Calculated properties

a free-standing (100) film of 8 cation layers cut from anatase (I41/amd) TiO2, bare / r2SCAN+rVV10 (remark: not checked against measurements) / mean cation–O bond length for 2-coordinate O at the surface 1.83 angstrom / average net atomic charge (Bader) of surface oxygen with 2 cation neighbors -1.03 e / mean cation–O bond length for 3-coordinate O at the surface 2.00 angstrom / average net atomic charge (Bader) of surface oxygen with 3 cation neighbors -1.25 e
gaseous TaF2, name: tantalum difluoride / ωB97M-V//ωB97X-D3(BJ) (remark: not checked against measurements; a ground state's spin is unsure) / first vertical ionization energy 8.45 eV / adiabatic ionisation energy 7.99 eV / vertical electron affinity 1.51 eV / adiabatic electron affinity EA_ad 1.52 eV / negative-ion vertical detachment energy 1.57 eV